Simulation summary

According to r²SCAN, the (101) surface of LaPrNi8Ru2 in Pmma has a surface energy of 1.9 J/m2. According to LDA, the (10-14) surface of MoB4 in R-3m has a surface energy of 3.3 J/m2. According to r²SCAN, the (100) surface of ScTiO3 in Pnma, no. 62 has a surface energy of 1.4 J/m2. At the r²SCAN level, the (010) surface of BaNd2Ir2H12Te in C2/m, no. 12 shows a surface energy of 0.4 J/m2.